Ba4Co (space group Fdd2); MACE-MPA-0 (machine-learned potential); ΔE_f: 0.20 eV per atom
rhombohedral In2AgCu2Co3 (space group R3m); BEEF-vdW; DOS near E_F (about ±0.2 eV): 1.258 states/eV per atom; spin polarization near the Fermi level: -63.49 %; maximum site-projected spin moment: 1.168 μB